DFT results

PBE+D3(BJ) run on TiSnS₂Se₂ (#6), 2D slab, 1 layer thick finished: mean nearest-neighbour (NN) spacing = 2.507 Å, thickness between the outermost atoms = 3.034 Å, lattice parameter along the a axis = 3.537 Å, b lattice parameter = 6.446 Å